Calculated properties

| Compound | Case | Functional | Remark | IP [eV] |
|---|---|---|---|---|
| SnS | sheet, +1.5% biaxial strain in its plane | DFT-LDA | - | 4.7 |
| Sn4S5Se3 | sheet, +0.5% uniaxial strain in its plane, at right angles to a shortest lattice vector | HSEsol | doubtful | 6.7 |